DFT results

a free-standing (0001) film of 6 cation layers cut from wurtzite (P63mc) GaN, 2×2 cell, with 3 × (F⁻ added on the positive face and H⁺ added on the negative face) per 35 Å² cell by r²SCAN+rVV10 (remark: not checked against measurements) → surface stress component parallel to the 6.37 Å lattice vector (positive = tensile) 1.13 N/m, in-plane surface stress normal to the 6.37 Å lattice vector (positive = tensile) 1.16 N/m, abs. shear surface stress (along the 6.37 Å cell axis) 0.01 N/m